DFT results

At the DFT (r2SCAN) level, NiK2F6 [#166] (temperature: 300) shows a largest principal value of the r2SCAN BTE lattice thermal conductivity tensor at room temperature of 1.03 W/m·K, a mean κ_lat at room temperature with no phonon–isotope scattering (r2SCAN phonon BTE) of 0.91 W/m·K, a four-phonon (4ph) share of scattering among the phonons responsible for heat transport at room temperature from the Peierls–Boltzmann equation in r2SCAN of 22.0 %, a MFP below which phonons contribute 50% of κ_lat at room temperature (r²SCAN, BTE) of 6.2 nm, a lattice thermal conductivity along the a axis at room temperature from the Boltzmann transport equation with r2SCAN of 1.03 W/m·K and a r2SCAN lattice thermal conductivity κL in the b direction at room temperature from the phonon Boltzmann equation of 1.03 W/m·K.
According to Meep, on r²SCAN, La5Sn2O12 [C2/m] has an ER of the wire-grid polarizer (WGP) at 365 nm of 0.0 dB and a wire-grid transmission for the passed polarisation at 365 nm of 96 %.
According to DFT (r2SCAN), BeSiP2 [#33] has an average volume per atom of 17 Å³/atom.
At the DFT (r2SCAN) level, ScLiSi [#62] shows a bulk modulus of 64 GPa.
At the r²SCAN+rVV10 level, GeSiB5 [#8] shows a bulk modulus of 163 GPa.
At the DFT (r2SCAN) level, the (211) surface of Ba2C3 [I-43d] shows a surface energy per unit area of 0.5 J/m2.
At the DD-RSH-CAM level, CaMg3Ti4O12 [R3] shows a theoretical band-gap energy of 6.7 eV.
At the Boltzmann equation in PET-MAD, on a structure that the potential relaxed and DFT didn't level, WNa4O5 [#14] (temperature: 300) shows an off-diagonal share of the lattice thermal conductivity at room temperature in an MLIP-based BTE calculation of 19.66 %, a fraction of the scattering of heat-carrying phonons arising from four-phonon (4ph) processes at room temperature in a Boltzmann transport calculation with a machine learning interatomic potential (MLIP) of 8.5 %, a phonon mean free path at 50% cumulative lattice thermal conductivity at room temperature (BTE, machine-learning potential) of 20.5 nm, a κL along a at room temperature (MLIP, BTE) of 2.09 W/m·K, a MLIP-BTE κl ∥ b at room temperature of 2.64 W/m·K and a phonon thermal conductivity along the c axis at room temperature from the BTE with an ML potential of 2.38 W/m·K.
According to DFT (r2SCAN), Hf4Rb4Ge3O16 (100) [#1] (remark: perhaps lowered by a distortion) has a surface energy per unit area of 0.8 J/m2.
At the strained cells' levels (r²SCAN, without spin-orbit coupling) level, Sn4CaTe5 [#44] (temperature: 600, bands: hse06, carriers: holes, doping: 19) shows a hole deformation potential of 3.7 eV.
At the Boltzmann equation in PET-MAD, on a structure that the potential relaxed and DFT didn't level, ThCuTlTe3 [#62] (temperature: 300) shows a mode-averaged relative phonon linewidth ⟨Γ/ω⟩ (MLFF + BTE, 300 K) of 21.53 %.
According to DFT (r2SCAN), BiAgTe2 [#166] (carriers: electrons, per-atom: 0.1) has a r2SCAN superconducting transition temperature at a doping of 0.1 electrons per atom of 0.2 K, a r2SCAN superconducting transition temperature from anisotropic theory with 0.1 added electrons per atom of 0.2 K, an EPC constant λ at an n-type doping level of 0.1 electrons/atom (r2SCAN) of 0.36 and a r2SCAN logarithmically averaged phonon energy ħω_log with 0.1 added electrons per atom of 8.6 meV.